Simulation summary

formula; space group; case; theory; remark; result; lab value
TaFePb2O6; P4/mmm; biaxially strained by -3.6% in the (110) plane; OFR2; "not the ground state; doubtful"; "spectral reflectance at 589 nm 22.98 %; refractive index n (λ = 589 nm) 2.813; imaginary refractive index (589 nm) 0.262; refractive index n (λ = 193 nm) 1.991; imaginary refractive index (193 nm) 1.829"; -
W5Ta4Hf; P4/mmm; -; r2SCAN; -; "spectral reflectance at 589 nm 47.85 %; refractive index n (λ = 193 nm) 1.689"; -
TaTi4Si5; P4/mmm; -; PBEsol; -; "spectral reflectance at 589 nm 65.95 %; refractive index n (λ = 589 nm) 2.228; imaginary refractive index (589 nm) 3.969; refractive index n (λ = 193 nm) 1.809; imaginary refractive index (193 nm) 2.678"; -
YPb2SbO6; Fm-3m; in the Ba2YSbO6 lattice; HSE06; -; "spectral reflectance at 589 nm 14.89 %; refractive index n (λ = 589 nm) 2.256; imaginary refractive index (589 nm) 0.000; refractive index n (λ = 193 nm) 2.452; imaginary refractive index (193 nm) 1.177"; -
AlTiO3; Pnma; biaxially strained by +4.5% in the (001) plane; r2SCAN; -; "spectral reflectance at 589 nm 10.00 %; refractive index n (λ = 589 nm) 1.923; imaginary refractive index (589 nm) 0.052; refractive index n (λ = 193 nm) 2.260; imaginary refractive index (193 nm) 1.287"; -
Ga5FeTa; P4/mmm; biaxially strained by -0.75% in the (001) plane; r2SCAN; -; "spectral reflectance at 589 nm 49.72 %; refractive index n (λ = 589 nm) 3.390; imaginary refractive index (589 nm) 2.774; refractive index n (λ = 193 nm) 1.609; imaginary refractive index (193 nm) 3.206"; -
Ni2VSi; P2_1/m; 20 GPa; r2SCAN; -; "spectral reflectance at 589 nm 57.00 %; refractive index n (λ = 589 nm) 3.673; imaginary refractive index (589 nm) 3.512; refractive index n (λ = 193 nm) 1.843; imaginary refractive index (193 nm) 1.995"; -
PdSb; Cmcm; -; PBEsol; -; "spectral reflectance at 589 nm 72.14 %; refractive index n (λ = 589 nm) 1.664; imaginary refractive index (589 nm) 4.098; refractive index n (λ = 193 nm) 1.263; imaginary refractive index (193 nm) 2.085"; -
IrNb; P4/mmm; +2% strain along the [001] axis, no transverse cell relaxation; PBEsol; -; "spectral reflectance at 589 nm 57.26 %; imaginary refractive index (589 nm) 3.515; refractive index n (λ = 193 nm) 1.123; imaginary refractive index (193 nm) 2.499"; -
Cu2GeAs2; I-42d; -; OFR2; -; "spectral reflectance at 589 nm 53.01 %; refractive index n (λ = 589 nm) 5.109; imaginary refractive index (589 nm) 2.484; refractive index n (λ = 193 nm) 1.348; imaginary refractive index (193 nm) 2.485"; -
MoVTi2S8; Pmm2; -; SCAN; -; "spectral reflectance at 589 nm 35.77 %; refractive index n (λ = 589 nm) 3.639; refractive index n (λ = 193 nm) 1.373; imaginary refractive index (193 nm) 2.044"; -
Sn2Hf; Cmcm; under +4.5% shear between [001] and [010]; PBEsol; -; "spectral reflectance at 589 nm 58.63 %; refractive index n (λ = 589 nm) 4.025; imaginary refractive index (589 nm) 3.697; refractive index n (λ = 193 nm) 0.886; imaginary refractive index (193 nm) 2.818"; -
PbGe2Si5; Pmm2; -; LDA; -; "spectral reflectance at 589 nm 47.57 %; refractive index n (λ = 589 nm) 4.985; imaginary refractive index (589 nm) 1.487; refractive index n (λ = 193 nm) 0.696; imaginary refractive index (193 nm) 2.431"; -
MoSi2; Pnma; -; MS0; -; "spectral reflectance at 589 nm 44.43 %; refractive index n (λ = 589 nm) 4.825; imaginary refractive index (589 nm) 0.893; refractive index n (λ = 193 nm) 2.631; imaginary refractive index (193 nm) 3.754"; MoSi2 (C11b, I4/mmm): refractive index = 2.52 (single crystal, at 281.8 nm, in the basal plane, ellipsometry)
V3B2; P4/mbm; -1.6% biaxial strain in the (001) plane; r2SCAN; doubtful: two programs disagree under PBEsol; "spectral reflectance at 589 nm 54.52 %; imaginary refractive index (589 nm) 3.240; imaginary refractive index (193 nm) 2.297"; -
WCdZnCaO6; R3; -; r2SCAN; -; "spectral reflectance at 589 nm 15.64 %; refractive index n (λ = 589 nm) 2.308; imaginary refractive index (589 nm) 0.000; refractive index n (λ = 193 nm) 1.700; imaginary refractive index (193 nm) 0.639"; -
Mn2LuBaO6; P4/mmm; -; r2SCAN; -; "spectral reflectance at 589 nm 15.50 %; refractive index n (λ = 589 nm) 1.622; imaginary refractive index (589 nm) 0.896; refractive index n (λ = 193 nm) 2.203; imaginary refractive index (193 nm) 0.673"; -
ordered Ga0.5Al0.5Bi; Aem2; -; r2SCAN; -; "spectral reflectance at 589 nm 44.07 %; refractive index n (λ = 589 nm) 3.555; imaginary refractive index (589 nm) 2.163; refractive index n (λ = 193 nm) 0.727; imaginary refractive index (193 nm) 2.085"; -
ZnSn2PbTe4; Pmm2; 0.5 GPa; r2SCAN; -; "spectral reflectance at 589 nm 53.64 %; refractive index n (λ = 589 nm) 4.620; imaginary refractive index (589 nm) 2.877; refractive index n (λ = 193 nm) 1.259; imaginary refractive index (193 nm) 1.882"; -
Y3Mg2; P4/mmm; 6 GPa; optPBE-vdW; -; "spectral reflectance at 589 nm 56.52 %; imaginary refractive index (589 nm) 3.386; imaginary refractive index (193 nm) 1.740"; -
SiC; P3m1; +2% strain along the [1-100] axis, no transverse cell relaxation; HSE06+BSE; -; "spectral reflectance at 589 nm 21.28 %; refractive index n (λ = 589 nm) 2.713"; unstrained SiC (4H, P63mc): refractive index = 2.698 (at 498 nm)
PtNbHfS6; P3m1; +2% strain along the [11-20] axis, no transverse cell relaxation; SCAN+rVV10; -; "spectral reflectance at 589 nm 35.25 %; refractive index n (λ = 589 nm) 3.692; imaginary refractive index (589 nm) 0.889; refractive index n (λ = 193 nm) 2.296; imaginary refractive index (193 nm) 1.773"; -
GaTlCa2N2; P4mm; -; SG4; -; "spectral reflectance at 589 nm 29.22 %; refractive index n (λ = 589 nm) 2.280; imaginary refractive index (589 nm) 1.458; refractive index n (λ = 193 nm) 1.341; imaginary refractive index (193 nm) 1.568"; -
FrKLuAgCl6; F-43m; -; HSE06+BSE; -; "spectral reflectance at 589 nm 8.650 %; refractive index n (λ = 589 nm) 1.833"; -
alpha-PtTi; -; uniaxial strain ε = +1.5% along [010]; WC; -; "spectral reflectance at 589 nm 49.08 %; refractive index n (λ = 589 nm) 3.458; imaginary refractive index (589 nm) 2.700; refractive index n (λ = 193 nm) 1.416; imaginary refractive index (193 nm) 2.460"; -
PbCd3S3Se; P4/mmm; -; TM; -; "spectral reflectance at 589 nm 37.66 %; refractive index n (λ = 589 nm) 3.957; imaginary refractive index (589 nm) 0.906; refractive index n (λ = 193 nm) 1.386; imaginary refractive index (193 nm) 1.760"; -
MgSiO3 post-perovskite; Cmcm; biaxially strained by -3% in the (001) plane; SCAN+rVV10; -; "spectral reflectance at 589 nm 7.483 %; refractive index n (λ = 589 nm) 1.753; imaginary refractive index (589 nm) 0.000; refractive index n (λ = 193 nm) 1.921; imaginary refractive index (193 nm) 0.001"; unstrained MgSiO3 (phase not stated): refractive index = 1.65 (at 589 nm)
In3PAsSb; Pm; uniaxial strain ε = -1.2% along [100]; SCAN; -; "spectral reflectance at 589 nm 39.72 %; refractive index n (λ = 589 nm) 3.966; refractive index n (λ = 193 nm) 1.022; imaginary refractive index (193 nm) 2.310"; -
Ca2Si3O8; C2/m; +1% biaxial strain parallel to (001), zero out-of-plane strain; HSE06+BSE; -; "spectral reflectance at 589 nm 8.677 %; refractive index n (λ = 589 nm) 1.835"; -
IrAlO4; I41md; at 10 GPa; r2SCAN+rVV10; -; "spectral reflectance at 589 nm 25.18 %; refractive index n (λ = 589 nm) 2.267; imaginary refractive index (589 nm) 1.203; refractive index n (λ = 193 nm) 2.257; imaginary refractive index (193 nm) 0.877"; -
Co5Al4; I4/mmm; -; r2SCAN; -; "spectral reflectance at 589 nm 57.25 %; refractive index n (λ = 589 nm) 2.781; imaginary refractive index (589 nm) 3.424; refractive index n (λ = 193 nm) 1.361; imaginary refractive index (193 nm) 2.561"; -
InB2; P6/mmm; -; WC; -; "spectral reflectance at 589 nm 94.56 %; imaginary refractive index (589 nm) 5.449; refractive index n (λ = 193 nm) 2.496; imaginary refractive index (193 nm) 2.858"; -